{"formula": "P42/mnm IrO2(101) on P42/mbc PdSe(110)", "xc": "r²SCAN+rVV10", "remark": "this method failed a lab check: work of separation", "interface separation energy [J/m2]": 0.53}
{"formula": "FeAl6(001)/V3Si(110) interface", "xc": "r²SCAN+rVV10", "interface separation energy [J/m2]": 4.51, "closest atomic contact across the interface [angstrom]": 2.44, "ΔΦ (FeAl6 relative to V3Si) [eV]": 0.46}
{"formula": "DyCl3(021)/La2Zr2O7(110) interface", "xc": "r²SCAN+rVV10", "interface separation energy [J/m2]": 0.82, "closest atomic contact across the interface [angstrom]": 2.15, "interfacial dipole shift [eV]": 2.25}
{"formula": "NdCd(100)/InP(100) interface", "xc": "r²SCAN+rVV10", "closest atomic contact across the interface [angstrom]": 2.65, "interfacial dipole shift [eV]": -1.07}
{"formula": "PtSi(100)/Co2FeAl(111) interface", "xc": "r²SCAN+rVV10", "interface separation energy [J/m2]": 4.70, "closest atomic contact across the interface [angstrom]": 2.26, "ΔΦ (PtSi relative to Co2FeAl) [eV]": 1.09}
{"formula": "I4/mmm TaNi2(110) on P63/m Si3N4(0001)", "xc": "r²SCAN+rVV10", "remark": "this method failed a lab check: work of separation", "interface separation energy [J/m2]": 4.13}
{"formula": "ZrSiSe(001)/Sc2S3(001) interface", "xc": "r²SCAN+rVV10", "remark": "this method failed a lab check: work of separation", "interface separation energy [J/m2]": 0.42}
{"formula": "Pt substituting for Ti at the TiC(111)/4H-SiC(000-1) interface", "case": "3.05 × 10¹⁴ atoms per square centimeter", "xc": "hybrid DFT (HSE06)", "remark": "a lone dopant may differ; an idealized interface; the same calculation in r2SCAN failed its lab check on Si and Ge", "interfacial segregation energy relative to bulk TiC [eV]": -0.67, "dopant-induced shift of the electron Schottky barrier [eV]": 1.15}